First-principles data

[GGA-PBEsol] Sn3Ge3Se5Te (P3m1): lattice constant a = 4.087 Å, cell length c = 20.45 Å
[r²SCAN] SrPdGa (P-62m) (remark: doubtful: the k-mesh, or the interpolation on it, may be too coarse): lattice constant a = 7.346 Å, cell length c = 4.278 Å
[r²SCAN+D3(BJ)] Bi2Sb4Se3Te6 (P3m1), Ti_{Bi} center (next to 6 Te), site fraction 1/6: lattice constant a = 4.222 Å, cell length c = 30.21 Å, ⟨d⟩ from the doped site to its 6 NNs = 2.862 Å, relative variation of the volume per atom = -1.180 %
[GGA-PBEsol] FeCoPt2 (I4/mmm): lattice constant a = 3.773 Å, cell length c = 7.420 Å, theoretical density = 15.87 g cm⁻³, avg. NN distance rNN = 2.646 Å, closest atom–atom distance = 2.646 Å
[r²SCAN] Ag2CdSnTe4 (Fmm2): lattice constant a = 9.132 Å, b = 9.133 Å, cell length c = 13.02 Å, theoretical density = 5.857 g cm⁻³, avg. NN distance rNN = 2.790 Å, Sn–neighbour distance averaged over the 4 closest atoms = 2.796 Å
[r²SCAN+rVV10] Sb2Se2Te (R-3m), P_{Sb} center, site fraction 1/14: lattice constant a = 4.118 Å, cell length c = 29.82 Å, ⟨d⟩ from the doped site to its 6 NNs = 2.863 Å, relative variation of the volume per atom = 0.254 %
[r²SCAN] Sn3Ge5SeTe7 (P1), Ga substituting for Ge (site 5 of 5), 1 in 10: lattice constant a = 4.236 Å, b = 7.846 Å, cell length c = 14.18 Å, ⟨d⟩ from the doped site to its 6 NNs = 3.062 Å, relative variation of the volume per atom = -1.225 %
[r²SCAN+D3(BJ)] IrSnSe4 (C2/m): lattice constant a = 11.52 Å, b = 3.710 Å, cell length c = 6.649 Å, theoretical density = 7.504 g cm⁻³, avg. NN distance rNN = 2.520 Å, β (conventional cell) = 102.5 degrees
[GGA-PBEsol] europium stannate (Fd-3m), N_{O} center (next to 4 Eu), site fraction 1/28: lattice constant a = 10.49 Å, ⟨d⟩ from the doped site to its 4 NNs = 2.271 Å, relative variation of the volume per atom = 0.004 %
[r²SCAN] Ca3Sn (P6_3/m): lattice constant a = 7.249 Å, cell length c = 5.562 Å, theoretical density = 3.135 g cm⁻³, avg. NN distance rNN = 3.328 Å, closest atom–atom distance = 3.328 Å
[r²SCAN] CdSnPSb (P1), Pb_{Sn} center, site fraction 1/10: lattice constant a = 6.265 Å, b = 6.261 Å, cell length c = 7.488 Å, ⟨d⟩ from the doped site to its 4 NNs = 2.770 Å, relative variation of the volume per atom = 0.547 %
[GGA-PBEsol] Mg6CoSn2 (P-62m): lattice constant a = 8.020 Å, cell length c = 3.295 Å